First-principles data

At the PBEsol on HSE06 geometries level, Co on La's site in hexagonal La2O3 (P-3m1) (charge +3, spin 5/2, about Cs symmetry, nucleus: La with 7 O at 2.35 to 2.69 Å, 3.97 Å from the atom with the most spin, mean of 2 alike) (remark: hardly checked against measurements for such a metal; a lower, rearranged state exists; not a gapped ground state in this method; the isotropic part lacks core polarization) shows a ¹³⁹La isotropic hyperfine coupling constant of 4.15 MHz and a ¹³⁹La dipolar hyperfine term A_dip (A∥ = A_iso + 2A_dip) of 1.14 MHz.